DFT results

TiAl3-type Pd₃In | HSE06 | density of states within about 0.4 eV of the Fermi level 0.278 states/eV per atom
VB3 [C2/m], Ga substituting for B (4-fold site), 1 in 18 | WC | density of states within about 0.4 eV of the Fermi level 0.209 states/eV per atom
Pt3Pd2Ga [C2/m] | HISS | density of states within about 0.4 eV of the Fermi level 0.641 states/eV per atom
Ti₂Nb₆GaB₇ [Fmm2], middle pair | r2SCAN+rVV10 | density of states within about 0.4 eV of the Fermi level 0.289 states/eV per atom | interaction energy of the pair (negative for attraction) -0.260 eV
Ti₂TaMoSi₄ [Pmm2], Mo_{Ti}⁰ (next to 4 Mo, 6 Si and 2 Ti), 32-atom supercell | MGGAC | density of states within about 0.4 eV of the Fermi level 0.481 states/eV per atom
Sc₅Co₂As [Fmmm], Pb_{As}, 1/4 substitution | vdW-DF3-opt2 | density of states within about 0.4 eV of the Fermi level 1.046 states/eV per atom
CoPt₉Sn₂ [P4/mmm], Zn_{Sn}, 1/4 substitution | PBEsol (remark: not the ground state) | density of states within about 0.4 eV of the Fermi level 0.861 states/eV per atom | spin polarisation near the Fermi level -23.94 % | net spin moment of the cell 7.271 μB | largest spin moment on one atom 2.211 μB
ScRh₆As₄ [P6̄m2], Va_{Rh}⁰ (11-fold site), 33-atom supercell | optPBE-vdW | density of states within about 0.4 eV of the Fermi level 0.530 states/eV per atom
HfZr₆N₇ [C2/m], Hf_{Zr}⁰ (site 3 of 3), 28-atom supercell | PBEsol | density of states within about 0.4 eV of the Fermi level 0.307 states/eV per atom
Mg₂Rh₅GaB₂ [P4/mbm], Cl_{B}, 1/8 substitution | r2SCAN+SOC | density of states within about 0.4 eV of the Fermi level 0.287 states/eV per atom
Sc₆PtSeS [P6̄] | HSE06 | density of states within about 0.4 eV of the Fermi level 0.723 states/eV per atom | highest zone-centre vibration of the computed cell 274.5 cm⁻¹ | energy of mixing from Sc6PtSe2 and Sc6PtS2 in the P-62m structure 1.361 meV/atom
BaAu₃Si [R3], Va_{Au}⁰, 35-atom supercell | HISS | density of states within about 0.4 eV of the Fermi level 0.265 states/eV per atom
YMn₂Ge₂ [Fmmm] | LDA | density of states within about 0.4 eV of the Fermi level 0.678 states/eV per atom | spin polarisation near the Fermi level -5.69 % | largest spin moment on one atom 1.832 μB [measured: YMn2Ge2 (phase not stated): ordered moment = 1.8 μB (for Mn, 80 K, approximate, common to the compound series, neutron diffraction)]
Pt6PdSn [P4/mmm], neutral Sn-on-Pd antisite, 32-atom cell | PBEsol | density of states within about 0.4 eV of the Fermi level 0.938 states/eV per atom
Sr8PtBi5 [I-4] | r2SCAN | density of states within about 0.4 eV of the Fermi level 0.539 states/eV per atom
Mg₂Ti₃AlS₈ [R3̄m], Mg_{Ti}⁰, 28-atom supercell | PBEsol | density of states within about 0.4 eV of the Fermi level 0.471 states/eV per atom | spin polarisation near the Fermi level 19.19 % | net spin moment of the cell 1.674 μB | largest spin moment on one atom 0.311 μB
SnGe₄ [C2/m], Va_{Ge}⁰ (site 4 of 4), 30-atom supercell | PBEsol (remark: doubtful: it relaxed to a cell whose proportions differ from the given one's by over 8%) | density of states within about 0.4 eV of the Fermi level 0.247 states/eV per atom
Hf₇C₃ [R3̄m], Ta_{Hf} (site 4 of 4), 1/28 substitution | r2SCAN+SOC | density of states within about 0.4 eV of the Fermi level 0.561 states/eV per atom
Cs₂Mo₃As₃ [P6̄m2], Al_{As} (site 2 of 2), 1/12 substitution | HSE12s | density of states within about 0.4 eV of the Fermi level 0.412 states/eV per atom
Sr4Zn3Ga [Pmm2] | PBEsol | density of states within about 0.4 eV of the Fermi level 0.835 states/eV per atom
B2 PdIn | LDA | density of states within about 0.4 eV of the Fermi level 0.347 states/eV per atom
Sr₂Ga₂Ge [C2/m], Srᵢ⁰, 30-atom supercell | HSE12s | density of states within about 0.4 eV of the Fermi level 0.300 states/eV per atom
ScFeSi [P4/nmm], Scᵢ⁰, 24-atom supercell | PBEsol | density of states within about 0.4 eV of the Fermi level 0.824 states/eV per atom
W₂FeB₂ [P4/mbm] | HISS | density of states within about 0.4 eV of the Fermi level 0.297 states/eV per atom | spin polarisation near the Fermi level 22.47 % | largest spin moment on one atom 2.689 μB
TaSnSe₂ [P6̄m2] | optB88-vdW | density of states within about 0.4 eV of the Fermi level 0.414 states/eV per atom
SrPdP [P6̄m2], Hᵢ⁰, 24-atom supercell | rSCAN (remark: doubtful) | density of states within about 0.4 eV of the Fermi level 0.353 states/eV per atom
Ca₂LaSe₃ [P3̄m1] | SOGGA | density of states within about 0.4 eV of the Fermi level 0.300 states/eV per atom
V₄GaPb [P4/mmm] | r2SCAN | density of states within about 0.4 eV of the Fermi level 0.702 states/eV per atom
LaFeAl₄ [Pmma] | LDA | density of states within about 0.4 eV of the Fermi level 0.612 states/eV per atom
GeSiC [I4̄m2], P_{Si}, 1/10 substitution | r2SCAN | density of states within about 0.4 eV of the Fermi level 0.113 states/eV per atom
Sr₄Pt₂Au [R3̄m], Ga_{Pt}, dopant: Ga, 25% | PBEsol | density of states within about 0.4 eV of the Fermi level 0.601 states/eV per atom
MgCoZn₁₁ [P1̄], Sn_{Zn} (next to 1 Co, 2 Mg and 9 Zn), 1/22 substitution | HISS | density of states within about 0.4 eV of the Fermi level 0.239 states/eV per atom